DFT results

With r2SCAN+SOC, we obtain for the (10-10) surface of Ca6PdBi2 (P-62m) (14.5 Å film) a density of states within about 0.2 eV of the Fermi level of 0.554 states/eV per atom.
With OFR2, we obtain for orthorhombic Ba2SrRuO5 (Immm) (remark: doubtful: it includes the strain energy of another functional's geometry) a formation energy of -2.2 eV per atom.
With r2SCAN+D3(BJ), we obtain for the point defect I_S (site 6 of 7) in triclinic Nb2W2S7Se (P1) (1/28 substitution) a lattice constant a of 3.281 Å, a lattice constant b of 5.688 Å, a lattice constant c of 12.85 Å, a mean distance from the doped site to its 3 nearest neighbours of 2.777 Å and a change in volume per atom of 1.767 %.
With DFT-HSE06, we obtain for Ru12AlGa2 (I4/m) (remark: doubtful: it includes the strain energy of another functional's geometry) an energy of mixing from Ru4Ga and Ru4Al in the I4/m structure of -1.344 meV/atom.
With DFT-HSE06, we obtain for V substituting for Sn in Sr2SnO4 (P42/ncm) (1 in 4) a theoretical gap between filled and empty levels of 3.050 eV, a net spin moment of the cell of 1 μB and a largest spin moment on one atom of 0.975 μB.
Calculations on an atomically thin sheet of trigonal HfTi2Se6 (P-31m) (2-layer-thick film) with r2SCAN+rVV10 yield an electron affinity of 5.4 eV.
With DFT-PBEsol, we obtain for the (010) surface plane of orthorhombic FePt3Ni4 (Immm) (film 5.6 angstroms in thickness) a work function of 5.3 eV.
With r2SCAN-L, we obtain for a neutral vanadium-on-palladium antisite in monoclinic Ti3VPdSi3 (Pm) (32-atom cell, chemical potentials of the pure elements) (remark: doubtful: it includes the strain energy of another functional's geometry) a formation energy of 0.0 eV.
Calculations on the point defect V_Pd[0] in tetragonal Pd2AuSn (P4/mmm) (32-atom cell, chemical potentials of the pure elements) with DFT-r2SCAN yield a formation energy of 0.8 eV.
Calculations on the (110) surface plane of orthorhombic AuGa (Pnma) (film 7.8 angstroms in thickness) with SG4 (remark: doubtful) yield a density of states within about 0.2 eV of the Fermi level of 0.301 states/eV per atom.
With DFT-HSE06, we obtain for the (010) surface plane of monoclinic CuCdAlTe3 (Cm) (film 6.5 angstroms in thickness) a mean distance to the nearest neighbour of 2.598 Å, a distance between the film's outermost nuclei of 4.912 Å and a shortest distance between two atoms of 2.526 Å.
With DFT-r2SCAN, we obtain for the (010) surface of Sr2SbSnP (P21/m) (17.6 Å film) an ionization energy of 3.9 eV.